Simulation summary

non-polar orthorhombic (Pbcn) ZrO2 with Sn on 25% of the cation sites, stress-free, one quasi-random Zr24Sn8O64 cell; r²SCAN (remark: not checked against measurements); shortest edge of the pseudocubic cell: 4.946 Å; middle edge of the pseudocubic cell: 5.224 Å; longest edge of the pseudocubic cell: 5.716 Å
In-Ga-Zn oxide (amorphous, 1:4:1 metal atomic ratio), O atom (neighbours Ga at 1.92 Å (which has 4 O), In at 2.15 Å (5 O), Ga at 2.18 Å (5 O), In at 2.19 Å (5 O); 2.5 Å from the defect) at an O vacancy (charge +2; the missing O was bonded to 1 In and 2 Ga; nearest metals In at 2.2 Å, Ga at 2.7 Å, Ga at 2.8 Å, In at 3.3 Å and Ga at 3.5 Å); r2SCAN ΔSCF (remark: not checked against measurements; a learned potential made the glass; without the cell's charged background, about 0.2 eV higher per unit of positive charge); core-level O 1s binding-energy shift (relative to its element's mean in the defect-free film): 0.11 eV
adsorbate-free Ru(0001), N atom (in N2; bonded to N, and to Ru of the surface) of reacted N2O (split into N2 (on Ru) and O (on Ru)), at a coverage of 0.99/nm²; r2SCAN ΔSCF on r2SCAN+rVV10 geometries (remark: not checked against measurements; other products may be lower); core-level N 1s binding-energy shift (relative to N bonded to N in gaseous N2O, after adding the adsorbate-free surface's work function): -3.12 eV; initial-state part of the N 1s shift (relative to N bonded to N in gaseous N2O, after adding the adsorbate-free surface's work function): 1.24 eV; final-state (screening) part of the N 1s shift (relative to N bonded to N in gaseous N2O, after adding the adsorbate-free surface's work function): -4.36 eV
In-Ga-Zn oxide (amorphous, 1:2:1 metal atomic ratio), O atom (bonded to 3 Ga at 1.82 to 2.00 Å), no defects, quench #3; LAK on r2SCAN geometries (remark: such values missed their lab check; a learned potential made the glass); quadrupole coupling C_Q of ¹⁷O: 5.15 MHz